{"formula": "Pd3Cu", "sg": "P63/mmc", "case": "(10-10) surface, 9.3 Å film", "xc": "HSE", "calculated E_gap [eV]": 0.00}
{"formula": "Ni₂B", "sg": "No. 140", "case": "manganese at the nickel position, sublattice concentration 1/16", "xc": "r²SCAN", "density of electronic states g(E) within roughly 0.4 eV on either side of the Fermi level [states/eV per atom]": 0.577, "spin polarization around the Fermi energy [%]": -5.23, "total spin moment per cell [μ_B]": 4.325, "largest on-site spin moment [μ_B]": 3.278}